Simulation summary

Within HISS, Sb_Zr in monoclinic zirconium(IV) oxide [P2_1/c, #14] (total spin moment of 1 μB in the 0 charge state and 0 μB in the -1 charge state) (remark: one charge is never the lowest (negative U); such values missed their lab check) is found to have a structural relaxation energy of the q = 0 state from the atomic positions of the q = -1 state of 1.26 eV, a Huang–Rhys factor S for relaxation in charge state 0 from the geometry of charge state -1 of 27, an effective vibrational energy ħΩ of the charge 0 state along the 0/-1 configuration coordinate of 41 meV, a structural relaxation energy of the q = -1 state from the atomic positions of the q = 0 state of 1.35 eV, a Huang–Rhys factor S for relaxation in charge state -1 from the geometry of charge state 0 of 31 and an effective vibrational energy ħΩ of the charge -1 state along the 0/-1 configuration coordinate of 38 meV.

Within DD-r²SCAN, P on N's site next to interstitial Ga in wurtzite GaN [P63mc] (net spin 0 μB at charge +3 and 1 μB at charge +2, in a metastable form at charge +3) (remark: one charge is never the lowest (negative U); such values missed their lab check) is found to have a structural relaxation energy of the q = +3 state from the atomic positions of the q = +2 state of 0.91 eV, a Huang–Rhys factor S for relaxation in charge state +3 from the geometry of charge state +2 of 37, an effective vibrational energy ħΩ of the charge +3 state along the +3/+2 configuration coordinate of 22 meV, a structural relaxation energy of the q = +2 state from the atomic positions of the q = +3 state of 0.75 eV, a Huang–Rhys factor S for relaxation in charge state +2 from the geometry of charge state +3 of 35 and an effective vibrational energy ħΩ of the charge +2 state along the +3/+2 configuration coordinate of 18 meV.

Within DD-r²SCAN, the (Sb_Si + C_Si) complex in elemental silicon (total spin moment of 0 μB in the +1 charge state and 1 μB in the 0 charge state) (remark: the pair isn't bound at some charges; such values missed their lab check) is found to have a structural relaxation energy of the q = +1 state from the atomic positions of the q = 0 state of 0.50 eV, a Huang–Rhys factor S for relaxation in charge state +1 from the geometry of charge state 0 of 14, an effective vibrational energy ħΩ of the charge +1 state along the +1/0 configuration coordinate of 37 meV, an effective vibrational energy ħΩ of the charge 0 state along the +1/0 configuration coordinate of 21 meV and an emission FWHM at 0 K for hole capture in charge state 0 of 0.27 eV.

Within DD-r²SCAN, Ba on Hf's site next to a vacancy of O in monoclinic HfO2 [P21/c] (on the O site with 3 Hf neighbours at a mean 2.08 Å, net spin 0 μB at charge -2 and 1 μB at charge -3) (remark: a lower electronic state was found; such values missed their lab check) is found to have a structural relaxation energy of the q = -2 state from the atomic positions of the q = -3 state of 0.87 eV, a Huang–Rhys factor S for relaxation in charge state -2 from the geometry of charge state -3 of 22, an effective vibrational energy ħΩ of the charge -2 state along the -2/-3 configuration coordinate of 32 meV, a structural relaxation energy of the q = -3 state from the atomic positions of the q = -2 state of 0.79 eV, a Huang–Rhys factor S for relaxation in charge state -3 from the geometry of charge state -2 of 20 and an effective vibrational energy ħΩ of the charge -3 state along the -2/-3 configuration coordinate of 31 meV.

A vacancy of C in 3C-SiC [F-43m] (net spin 1 μB at charge +1 and 0 μB at charge 0) was studied in HISS (remark: a lower electronic state was found; such values missed their lab check), where its structural relaxation energy of the q = +1 state from the atomic positions of the q = 0 state equals 0.81 eV, its Huang–Rhys factor S for relaxation in charge state +1 from the geometry of charge state 0 equals 19, its effective vibrational energy ħΩ of the charge +1 state along the +1/0 configuration coordinate equals 39 meV, its structural relaxation energy of the q = 0 state from the atomic positions of the q = +1 state equals 0.71 eV, its Huang–Rhys factor S for relaxation in charge state 0 from the geometry of charge state +1 equals 16 and its effective vibrational energy ħΩ of the charge 0 state along the +1/0 configuration coordinate equals 41 meV.

Within r²SCAN, B_Mg in magnesium monoxide (total spin moment of 0 μB in the +1 charge state and 1 μB in the 0 charge state) (remark: such values missed their lab check) is found to have a structural relaxation energy of the q = +1 state from the atomic positions of the q = 0 state of 1.93 eV, a Huang–Rhys factor S for relaxation in charge state +1 from the geometry of charge state 0 of 24, an effective vibrational energy ħΩ of the charge +1 state along the +1/0 configuration coordinate of 78 meV, an effective vibrational energy ħΩ of the charge 0 state along the +1/0 configuration coordinate of 76 meV and an emission FWHM at 0 K for hole capture in charge state 0 of 0.88 eV.

F on O's site next to a vacancy of In in bixbyite In2O3 [Ia-3] (on the In site with 6 O neighbours at a mean 2.19 Å, net spin 1 μB at charge +1 and 0 μB at charge 0) was studied in HSE (remark: one charge is never the lowest (negative U); a lower electronic state was found; such values missed their lab check), where its structural relaxation energy of the q = +1 state from the atomic positions of the q = 0 state equals 1.41 eV, its Huang–Rhys factor S for relaxation in charge state +1 from the geometry of charge state 0 equals 41, its effective vibrational energy ħΩ of the charge +1 state along the +1/0 configuration coordinate equals 31 meV, its structural relaxation energy of the q = 0 state from the atomic positions of the q = +1 state equals 1.46 eV, its Huang–Rhys factor S for relaxation in charge state 0 from the geometry of charge state +1 equals 44 and its effective vibrational energy ħΩ of the charge 0 state along the +1/0 configuration coordinate equals 30 meV.

Within HISS, Na_In in indium monophosphide (total spin moment of 0 μB in the 0 charge state and 1 μB in the -1 charge state) (remark: the spin is unsure; from an extrapolated curve; such values missed their lab check) is found to have a structural relaxation energy of the q = 0 state from the atomic positions of the q = -1 state of 1.43 eV.

Within HISS, N on As's site next to interstitial H in zinc-blende GaAs [F-43m] (net spin 1 μB at charge 0 and 0 μB at charge -1, in a metastable form at charge 0) (remark: such values missed their lab check) is found to have a structural relaxation energy of the q = -1 state from the atomic positions of the q = 0 state of 0.83 eV.

The (H_i + Al_Si) complex in α-quartz silicon(IV) oxide [P3_221, #154] (total spin moment of 0 μB in the 0 charge state and 1 μB in the -1 charge state) was studied in DD-r²SCAN (remark: one charge is never the lowest (negative U); such values missed their lab check), where its structural relaxation energy of the q = 0 state from the atomic positions of the q = -1 state equals 6.36 eV.

Within HSE, the (V_N + O_N) complex in beta-trisilicon tetranitride [P6_3/m, #176] (3-fold Si-coordinated N site (mean distance 1.73 Å) and 3-fold Si-coordinated N site (mean distance 1.74 Å), total magnetic moment 1 μB for q = -1 and 0 μB for q = -2) (remark: such values missed their lab check) is found to have a structural relaxation energy of the q = -1 state from the atomic positions of the q = -2 state of 1.02 eV, a Huang–Rhys factor S for relaxation in charge state -1 from the geometry of charge state -2 of 29, an effective vibrational energy ħΩ of the charge -1 state along the -1/-2 configuration coordinate of 30 meV, a structural relaxation energy of the q = -2 state from the atomic positions of the q = -1 state of 0.87 eV, a Huang–Rhys factor S for relaxation in charge state -2 from the geometry of charge state -1 of 21 and an effective vibrational energy ħΩ of the charge -2 state along the -1/-2 configuration coordinate of 35 meV.

Within DD-r²SCAN, P_O in β-gallium sesquioxide [C2/m, #12] (on the O site with 4 Ga neighbours at a mean 2.01 Å, and after taking an electron on the O site with 3 Ga neighbours at a mean 1.87 Å, net spin 0 μB at charge +7 and 1 μB at charge +6) (remark: it has rearranged away from the named sites; the same atoms are lower as another defect; one charge is never the lowest (negative U); an unsure charge correction; from an extrapolated curve; such values missed their lab check) is found to have a structural relaxation energy of the q = +6 state from the atomic positions of the q = +7 state of 2.79 eV.

The (V_O + In_Zn) complex in zinc monoxide (total spin moment of 1 μB in the +2 charge state and 0 μB in the +1 charge state) was studied in HISS (remark: one charge is never the lowest (negative U); the pair isn't bound at some charges; such values missed their lab check), where its structural relaxation energy of the q = +2 state from the atomic positions of the q = +1 state equals 1.04 eV, its Huang–Rhys factor S for relaxation in charge state +2 from the geometry of charge state +1 equals 55, its effective vibrational energy ħΩ of the charge +2 state along the +2/+1 configuration coordinate equals 16 meV, its structural relaxation energy of the q = +1 state from the atomic positions of the q = +2 state equals 1.10 eV, its Huang–Rhys factor S for relaxation in charge state +1 from the geometry of charge state +2 equals 49 and its effective vibrational energy ħΩ of the charge +1 state along the +2/+1 configuration coordinate equals 19 meV.

Within DD-r²SCAN, Mo_Sn in rutile tin(IV) oxide [P4_2/mnm, #136] (total spin moment of 0 μB in the +2 charge state and 1 μB in the +1 charge state) (remark: such values missed their lab check) is found to have a structural relaxation energy of the q = +2 state from the atomic positions of the q = +1 state of 0.92 eV, a Huang–Rhys factor S for relaxation in charge state +2 from the geometry of charge state +1 of 20, an effective vibrational energy ħΩ of the charge +2 state along the +2/+1 configuration coordinate of 39 meV, a structural relaxation energy of the q = +1 state from the atomic positions of the q = +2 state of 0.95 eV, a Huang–Rhys factor S for relaxation in charge state +1 from the geometry of charge state +2 of 21 and an effective vibrational energy ħΩ of the charge +1 state along the +2/+1 configuration coordinate of 39 meV.

Within HSE, Mo_Al in aluminium nitride (total spin moment of 1 μB in the +2 charge state and 2 μB in the +1 charge state) (remark: such values missed their lab check) is found to have a structural relaxation energy of the q = +2 state from the atomic positions of the q = +1 state of 0.77 eV, a Huang–Rhys factor S for relaxation in charge state +2 from the geometry of charge state +1 of 11, an effective vibrational energy ħΩ of the charge +2 state along the +2/+1 configuration coordinate of 63 meV, a structural relaxation energy of the q = +1 state from the atomic positions of the q = +2 state of 0.78 eV, a Huang–Rhys factor S for relaxation in charge state +1 from the geometry of charge state +2 of 11 and an effective vibrational energy ħΩ of the charge +1 state along the +2/+1 configuration coordinate of 61 meV.

The (H_i + F_O) complex in α-aluminum(III) oxide [R-3c, #167] (total magnetic moment 1 μB for q = +3 and 0 μB for q = +2, metastable configuration at q = +3) was studied in r²SCAN (remark: the pair isn't bound at some charges; one charge would lose its carrier to a band; from an extrapolated curve; such values missed their lab check), where its structural relaxation energy of the q = +3 state from the atomic positions of the q = +2 state equals 1.08 eV and its Huang–Rhys factor S for relaxation in charge state +3 from the geometry of charge state +2 equals 18.